Simulation summary

[r2SCAN meta-GGA] rhombohedral Ge2 Ni2 S1 Te3 (space group #160): volume = 22.9 Å³/atom